First-principles data

HSE06 predicts that interstitial H in amorphous Sn-Zn oxide (Sn:Zn = 1:1) (remark: a learned potential made the glass; probably too shallow; leaves out levels buried in the valence band) has a standard deviation across sites of the occupied Kohn–Sham hydrogen level, in the -1 charge state of 0.20 eV. HSE06 gives H interstitial in amorphous In-Ga-Mg-O (In:Ga:Mg = 1:1:1) (remark: a learned potential made the glass; probably too shallow; leaves out levels buried in the valence band) a standard deviation across sites of the occupied Kohn–Sham hydrogen level, in the -1 charge state of 0.24 eV.